crystal, space group, functional, calculated bandgap energy [eV]
Al₄PAs₃, #121, DFT-PBEsol, 1.24
SnGeSi₂O₈, #5, revTPSS, 3.55